Simulation summary

According to r²SCAN, ScTaPt4 (C2/m) has an absorption of a small sphere in water (400 to 700 nm) of 11 μm²/μm³ and an absorption of a small sphere in water (700 to 1350 nm) of 6.2 μm²/μm³. At the r²SCAN level, La2Ni3CuP4 (P-4m2) shows an absorption of a small sphere in water (400 to 700 nm) of 14 μm²/μm³ and an absorption of a small sphere in water (700 to 1350 nm) of 7.6 μm²/μm³.